Calculated properties

Compound	System	Method	IP [eV]
zirconium nitride bromide	sheet, 2L, parallel, top-layer Br over bottom-layer Zr	PBE+D3(BJ)	6.2